DFT results

| compound | space group | case | method | cubic-to-harmonic force ratio in percent at classical thermal displacements | percentage contribution of four-phonon processes to the scattering of heat-carrying phonons | Wigner coherence term as a percentage of total κ$_L$ |
|---|---|---|---|---|---|---|
| Ba$_3$LaBiS$_6$ | R$\bar{3}$c | at 600 K | r²SCAN+rVV10 | 25 | 9 | 34 |
| SrLa$_3$Mn$_3$CrO$_{12}$ | R3 | at 300 K | r²SCAN+U | 15 | 16 | 33 |
| In3GaSb4 | P-43m | at 300 K | r²SCAN+rVV10 | 18 | 20 | 1 |
| ScV$_2$O$_6$ | Cm | at 300 K | r²SCAN+U | 16 | 13 | 16 |